Calculated properties

hexagonal Ca₃Ag₃AsP₂ [P6̄2m, #189], P6̄2m site ordering, fraction of unlike pairs = 44%
functional: DFT-LDA
remark: doubtful: it includes the strain energy of another functional's geometry
configurational energy relative to the ordered P6̄2m structure containing 67% unlike pairs: 4.638 meV per atom